a freestanding HfO2 membrane with (011) faces and 8 cation layers, derived from the polar oIII polymorph (Pca2_1) (c as the polar axis, O exchanged for F on the negative surface and F⁻ adsorbed on the positive surface, 1 of each per 1×2 cell of area 74 Å²) was studied in LDA on r2SCAN+rVV10 geometries (remark: not checked against measurements; includes the effect of the field from its faces' net charge; rough, as the bare film leaves this phase), where its energy of reaction of HF with the clean slab to give surface charges and H2O, per charge pair (negative if downhill) equals -1.054 eV.